Crystal; Symmetry; Theory; Incompressibility [GPa]
YTiB4; P6/mmm; r2SCAN; 206
L21 Co2TiAl; -; r2SCAN; 173
Zr5Rh; Cmcm; r2SCAN; 112
Ca2ZnSi; #11; r2SCAN; 45